We ran r²SCAN on an In atom (bonded to 6 O; 3.58 Å from the defect) at interstitial H (charge -1; as a hydroxyl; nearest metals Zn at 2.4 Å, In at 2.6 Å, Ga at 2.6 Å, In at 2.7 Å and In at 2.9 Å) in amorphous indium gallium zinc oxide with an atomic ratio of In:Ga:Zn = 3:1:1 (remark: such values missed their lab check, which had only other elements; a learned potential made the glass; metals trap two of the electrons, and in HSE06 such forms are almost never as stable as charge +1; includes a lasting rearrangement of the glass) and found that its ¹¹⁵In quadrupolar coupling constant C_Q is -199 MHz and its quadrupole asymmetry parameter η is 0.17.
When an O atom (bonded to 3 In; 2.94 Å from the defect) at interstitial H (charge +1; as a hydroxyl; nearest metals In at 2.4 Å, In at 2.6 Å, Ga at 3.0 Å, In at 3.1 Å and In at 3.3 Å) in amorphous indium gallium zinc oxide with an atomic ratio of In:Ga:Zn = 3:2:1 is calculated with r²SCAN (remark: such values missed their lab check; a learned potential made the glass), the oxygen-17 quadrupolar coupling C_Q is 4.51 MHz and the quadrupole asymmetry parameter η is 0.23.
We ran LAK on r2SCAN geometries on a Ga atom (bonded to 4 O at 1.78 to 1.88 Å) in amorphous indium-gallium oxide (1:5 In:Ga) (defect-free, quenched sample 6) (remark: such values missed their lab check; a learned potential made the glass) and found that its gallium-71 quadrupolar coupling C_Q is -15.9 MHz.
We ran r²SCAN on a freestanding (100) thin film (t = 3.08 nm) of N1 Ta1 (space group No. 225) (14 atomic layers, 300 K, current along [001]) (remark: not checked against measurements; partly reconstructed from the ideal cut) and found that its ballistic conductance per unit width G/W is 51.1 G₀/nm, its specific ballistic conductance Gb/A is 1.29 ×10¹⁵ S/m², its ballistic conductance per unit area relative to bulk is 0.866 and its conductivity relative to bulk at the same constant relaxation time is 0.760.
We ran HSE on the N-decorated V_O near the interface between the (001) face of monoclinic HfO2 and amorphous SiO2 (1.5 Å into the monoclinic HfO2 from interface 1) (remark: one site in one model; a lower state of another sort isn't counted; includes a wider rearrangement of the stack; not checked against measurements) and found that its binding energy (positive if bound) relative to a free N atom (Fermi level at the VBM of monoclinic HfO2) is 5.55 eV.
We ran HSE06 ΔSCF on r2SCAN geometries on an O atom (neighbours Ga at 1.86 Å (which has 4 O), Ga at 1.88 Å (5 O), Ga at 1.95 Å (5 O)) in amorphous Ga2O3 (a-Ga2O3) (defect-free, quenched sample 6) (remark: not checked against measurements; a learned potential made the glass) and found that its EB(O 1s) − ⟨EB(O 1s, defect-free film)⟩ is 0.30 eV.
When one silicon atom on suspended defect-free monolayer 1H-WS2 (at the transition state for passing through) is calculated with r2SCAN+rVV10 (remark: bonds of the sheet break open), the calculated band gap at Γ for a periodic sheet of 81 atoms is 0.50 eV.
When Zn-doped 4H-SiC (P6₃mc, 1.3×10²¹ cm⁻³, 2.78% of Si sites substituted) (periodic array of neutral dopants, site beside 4 C (hexagonal), at the undoped r2SCAN lattice, site symmetry 3m, no spin-orbit coupling) is calculated with LAK on r2SCAN geometries (remark: not checked against measurements; another form is close in energy, and other methods may prefer it; a negative gap means that bands overlap), the energy separation of filled and empty bands in the doped crystal at the calculated k-points is -0.014 eV.